Computed values

La2PdPt3Si4 (P-4m2, no. 115) was studied in r2SCAN, where its calculated band gap in the presence of spin-orbit coupling equals 0.00 eV.
I12Sr7Te (R-3, no. 148) was studied in r2SCAN+rVV10, where its 5s orbital population per Te atom (occupied states) equals 1.9, its band center ε_5s − E_VBM of occupied Te states equals -9.00 eV, its 5p orbital population per Te atom (occupied states) equals 5.5, its band center ε_5p − E_VBM of occupied Te states equals -0.50 eV, its 5p orbital population per I atom (occupied states) equals 5.7 and its band center ε_5p − E_VBM of occupied I states equals -1.08 eV.